Simulation summary

- Cd6S4SeTe (P3m1): DFT (r2SCAN) electron effective mass 0.12 electron masses
- La3Si2C2 (I4/mmm): SevenNet-l3i5 (machine-learned potential) lowest optical phonon at the zone centre (negative if imaginary) 56.39 cm⁻¹
- ordered GaTe0.5Se0.25S0.25 (Pm), under uniaxial strain of +1% in the [010] direction: HSE06+D3 calculated smallest direct gap 1.085 eV, energy relative to the unstrained cell 0.637 meV/atom, uniaxial stress, positive in tension 0.768 GPa
- B2 AgSc (Pm-3m): DFT (PBEsol) (remark: without LO-TO splitting) highest zone-center phonon 167 cm⁻¹